Computed values

Crystal & Space group & System & Theory & Remark & Result \\
\hline
1T-platinum diselenide & - & +1.6% biaxial strain in the (0001) plane & DFT (LDA) & - & density of states within about 0.4 eV of the Fermi energy 0.272 states/eV per atom \\
FeCu4Al5 & #123 & substitutional Co on the Fe site, 1 out of 4 & DFT (r2SCAN) & - & density of states within about 0.4 eV of the Fermi energy 0.252 states/eV per atom \\
NiAl & R-3m & Fe substituting for Ni, under +1.6% of biaxial strain in the (0001) plane ({111} on the underlying cubic axes), 1 in 16 & WC & - & density of states within about 0.4 eV of the Fermi energy 0.533 states/eV per atom; spin polarisation near the Fermi level -8.56 %; net μ_spin per cell 1.856 μ_B; largest atomic spin magnetic moment 1.878 μ_B \\
La2Pd2ZnSn & Pc & - & DFT (PBEsol) & - & density of states within about 0.4 eV of the Fermi energy 0.701 states/eV per atom \\
Ir4ZnAlB4 & C2/m & neutral Ir vacancy (site 1 of 2), 30-atom cell & DFT (r2SCAN) & doubtful: the average over energy may be far from the value at the Fermi level itself, and can even change the other way & density of states within about 0.4 eV of the Fermi energy 0.209 states/eV per atom \\
PtCd2 & #225 & - & DFT (PBEsol) & doubtful & density of states within about 0.4 eV of the Fermi energy 0.315 states/eV per atom \\
CsCl-type ScCu & - & - & DFT (r2SCAN) & - & density of states within about 0.4 eV of the Fermi energy 0.694 states/eV per atom \\
W3ZrGeSi4 & #8 & - & rev-vdW-DF2 & - & density of states within about 0.4 eV of the Fermi energy 0.244 states/eV per atom; ΔE_mix vs. C2/m W3Ge2Si4 and C2/m W3Zr2Si4 10.04 meV atom⁻¹ \\